Computed values

Sr₂SeTe (R3m) by HSE06 (remark: doubtful: it includes the strain energy of another functional's geometry) => structural energy difference relative to the R3̄m form 73.49 meV/atom
Bi₂Te₃ (R3m) by LDA (remark: doubtful: it includes the strain energy of another functional's geometry) => structural energy difference relative to the R3̄m form 17.16 meV/atom
Ba₂STe (P4/mmm) by PET-OMat-S+D3(BJ) (machine-learned potential) => structural energy difference relative to the R3̄m form 62.26 meV/atom
GaSe (Fm3̄m) by HSE06+D3(BJ) (remark: doubtful: it includes the strain energy of another functional's geometry) => structural energy difference relative to the R3̄m form 228.5 meV/atom